r2SCAN+SOC run on orthorhombic LiBiMgO₄ (Imma, #74) finished: energy separation of the spin-split valence bands = 0.00 meV, valence-band spin-splitting coefficient α = 0.00 eV Å, conduction-band spin splitting = 0.00 meV, CB spin-splitting coefficient α = 0.00 eV Å
r2SCAN+SOC run on tetragonal KPa₂O₅F (P4/mmm, #123) finished: energy separation of the spin-split valence bands = 0.00 meV, valence-band spin-splitting coefficient α = 0.00 eV Å, conduction-band spin splitting = 0.00 meV, CB spin-splitting coefficient α = 0.00 eV Å
r2SCAN+SOC run on hexagonal Ba₇H₁₂At₂ (P6̄, #174) finished: energy separation of the spin-split valence bands = 0.00 meV, conduction-band spin splitting = 1 meV
r2SCAN+SOC run on monoclinic C₃H₆IN₃S₂ (C2/c, #15) finished: energy separation of the spin-split valence bands = 0.00 meV, valence-band spin-splitting coefficient α = 0.00 eV Å, conduction-band spin splitting = 0.00 meV, CB spin-splitting coefficient α = 0.00 eV Å
r2SCAN+SOC run on cubic Fr₂AgScBr₆ (Fm3̄m, #225) finished: energy separation of the spin-split valence bands = 0.00 meV, valence-band spin-splitting coefficient α = 0.00 eV Å, conduction-band spin splitting = 0.00 meV, CB spin-splitting coefficient α = 0.00 eV Å
r2SCAN+SOC run on triclinic RbCdGeP₂ (P1̄, #2) finished: energy separation of the spin-split valence bands = 0.00 meV, valence-band spin-splitting coefficient α = 0.00 eV Å, conduction-band spin splitting = 0.00 meV, CB spin-splitting coefficient α = 0.00 eV Å
r2SCAN+SOC run on triclinic C₁₂H₁₄O₂S (P1̄, #2) finished: energy separation of the spin-split valence bands = 0.00 meV, valence-band spin-splitting coefficient α = 0.00 eV Å, conduction-band spin splitting = 0.00 meV, CB spin-splitting coefficient α = 0.00 eV Å
r2SCAN+SOC run on hexagonal K₂CeSi₃O₉ (P6₃/m, #176) finished: energy separation of the spin-split valence bands = 0.00 meV, valence-band spin-splitting coefficient α = 0.00 eV Å, conduction-band spin splitting = 0.00 meV, CB spin-splitting coefficient α = 0.00 eV Å
r2SCAN+SOC run on tetragonal PbCeV₂O₈ (I4̄m2, #119) finished: energy separation of the spin-split valence bands = 2 meV, conduction-band spin splitting = 0.00 meV
r2SCAN+SOC run on monoclinic KNaZrSe₃ (C2/c, #15) finished: energy separation of the spin-split valence bands = 0.00 meV, valence-band spin-splitting coefficient α = 0.00 eV Å, conduction-band spin splitting = 0.00 meV, CB spin-splitting coefficient α = 0.00 eV Å
r2SCAN+SOC run on tetragonal RaMg₂H₆ (P4/mmm, #123) finished: energy separation of the spin-split valence bands = 0.00 meV, valence-band spin-splitting coefficient α = 0.00 eV Å, conduction-band spin splitting = 0.00 meV, CB spin-splitting coefficient α = 0.00 eV Å
r2SCAN+SOC run on Sn2SeS3 (Pm) finished: energy separation of the spin-split valence bands = 9 meV, valence-band spin-splitting coefficient α = 0.38 eV Å, conduction-band spin splitting = 2 meV